Simulation summary

Q: What does DFT-HSE06 give for RuGa₂O₆ in Pbcn, No. 60?
A: The theoretical electronic band gap is 0.98 eV.